Simulation summary

At the ωB97M-V//ωB97X-D3(BJ) level, F⁻ formation from gaseous AlF3(CO) by electron-induced ion-pair dissociation, leaving AlF2(CO)⁺ (remark: not checked against measurements) shows a thermochemical threshold energy at 0 K of 10.88 eV.